DFT results

Calculations on a (112̄0)-oriented TiPo surface [P6₃/mmc] (7.4 Å thick layer) with TM yield a work function of 3.91 eV. With DFT (r2SCAN), we obtain for the (010) surface of Sc2NiAs [Amm2] (7.3 Å film) a work function of 3.62 eV. Calculations on a nanosheet of Sn₂TaSe₆ with DFT (r2SCAN) yield a work function of 5.35 eV. Calculations on a (100)-oriented InNi₂Sc₂ surface [P4/mbm] (3.5 Å thick layer) with DFT (r2SCAN) yield a work function of 3.15 eV. Calculations on a (010)-oriented AgBa surface [Pnma] (4.9 Å thick layer) with DFT (PBEsol) yield a work function of 2.59 eV. Calculations on a (100)-oriented W₅Nb₄ surface [I4/mmm] (19.2 Å thick layer) with DFT-LDA yield a work function of 3.66 eV. With DFT (r2SCAN), we obtain for a (001)-oriented film of dysprosium monoselenide (ca. 12 Å thick, outermost dysprosium exchanged for yttrium) (remark: doubtful: the cells may be in different spin or electronic states, so their differences needn't come from the stated change) a work function of 2.40 eV. With hybrid DFT (HSE06), we obtain for a (001)-oriented RhMnP surface [Pnma] (7.0 Å thick layer) a work function of 4.33 eV.